Computed values

r²SCAN+rVV10 with HSE06 band edges predicts that the TlBiS<sub>2</sub>(0001) [R-3m]/TlErS<sub>2</sub>(0001) [R-3m] interface (remark: 4f levels left out) has a valence band offset ΔE<sub>v</sub> (positive if lower in TlErS<sub>2</sub>) of 0.0631 eV and a conduction band offset ΔE<sub>c</sub> (positive if lower in TlErS<sub>2</sub>) of -1.35 eV. r²SCAN+rVV10 gives KF(100) [Fm-3m] on a SrTiN<sub>2</sub>(001) [P4/nmm] substrate a work of separation per unit area of 1.01 J/m^2, a shortest nearest-neighbour distance across the interface of 2.53 angstrom and an interface dipole barrier of -0.979 eV. r²SCAN+rVV10 gives Au(111) [Fm-3m] on a Cs<sub>2</sub>TeCl<sub>6</sub>(111) [Fm-3m] substrate, lattice match 2 a shortest nearest-neighbour distance across the interface of 3.19 angstrom and an interface dipole barrier of 0.889 eV. r2SCAN meta-GGA predicts that Gd3Si5 on AlGaSb2(110) has an interfacial energy σ of -0.172 J/m^2. r²SCAN+rVV10 with HSE06 band edges gives the Nb<sub>3</sub>Al<sub>2</sub>C(110) [P4<sub>1</sub>32]/HgF<sub>2</sub>(110) [Fm-3m] interface (remark: this method failed a lab check: a barrier's change between two metals on one substrate) an n-type Schottky barrier of -0.291 eV and a p-type Schottky barrier of 2.78 eV. r²SCAN+rVV10 with HSE06 band edges gives the PbClF(001) [P4/nmm]/SrZrO<sub>3</sub>(100) [Pm-3m] interface a valence band offset ΔE<sub>v</sub> (positive if lower in SrZrO<sub>3</sub>) of -0.880 eV and a conduction band offset ΔE<sub>c</sub> (positive if lower in SrZrO<sub>3</sub>) of -1.44 eV. r²SCAN+rVV10 gives La(0001) [P6<sub>3</sub>/mmc] on a CdF<sub>2</sub>(111) [Fm-3m] substrate a shortest nearest-neighbour distance across the interface of 2.36 angstrom and an interface dipole barrier of -1.50 eV. a dielectric-dependent hybrid + SOC predicts that the β-(In<sub>0.125</sub>Ga<sub>0.875</sub>)<sub>2</sub>O<sub>3</sub>/β-AlGaO<sub>3</sub> heterojunction, strained to β-Ga<sub>2</sub>O<sub>3</sub> (−201) (remark: this method failed a lab check: barrier for holes) has a valence band offset ΔE<sub>v</sub> (positive if lower in β-AlGaO<sub>3</sub>) of 0.298 eV.